Computed values

According to r2SCAN meta-GGA, Mo2N3V (P-6m2, no. 187) has a cell volume per atom of 10 Å^3/atom.
According to r2SCAN meta-GGA, CdF6Pb2 (P31c, no. 159) has a magnetization M of 0.0 Bohr magnetons per atom.